Calculated properties

## In3Al2As3Sb2 [R3m]
PBEsol+D3(BJ) results
remark: doubtful: it includes the strain energy of another functional's geometry
formation energy: -0.10 eV atom⁻¹

## tetragonal Sn<sub>2</sub>Ti<sub>5</sub>Zr [I4/mmm]
r2SCAN meta-GGA results
formation energy: -0.29 eV atom⁻¹

## rhombohedral I<sub>6</sub>NaRb<sub>2</sub>Tl [R-3]
DFT-LDA results
remark: doubtful: it includes the strain energy of another functional's geometry
formation energy: -1.21 eV atom⁻¹

## cubic CrF<sub>6</sub>Y [Fm-3m]
DFT-LDA results
formation energy: -3.51 eV atom⁻¹

## tetragonal BiF<sub>4</sub>Na [P4/mmm]
DFT (PBEsol) results
formation energy: -2.60 eV atom⁻¹

## tetragonal AgAs<sub>2</sub>Ga<sub>3</sub>Se<sub>2</sub> [P-4m2]
DFT-LDA results
formation energy: -0.34 eV atom⁻¹

## orthorhombic Mo<sub>4</sub>NbW [Cmmm]
SevenNet-l3i5 (machine-learned potential) results
formation energy: -0.08 eV atom⁻¹

## tetragonal GeLaNi [I4<sub>1</sub>md]
r2SCAN+rVV10 results
formation energy: -0.77 eV atom⁻¹

## tetragonal CdIn<sub>2</sub>MgPt<sub>2</sub> [P-4m2]
BEEF-vdW results
formation energy: -0.45 eV atom⁻¹

## orthorhombic N<sub>4</sub>TiVW<sub>2</sub> [Amm2]
PET-OMAD-S (machine-learned potential) results
formation energy: -1.10 eV atom⁻¹

## tetragonal NbTe<sub>2</sub>Zr<sub>2</sub> [I4/mmm]
rVV10 results
formation energy: -0.60 eV atom⁻¹

## AlCo3Ge2 [P6/mmm]
r2SCAN+rVV10 results
remark: doubtful: it includes the strain energy of another functional's geometry
formation energy: -0.17 eV atom⁻¹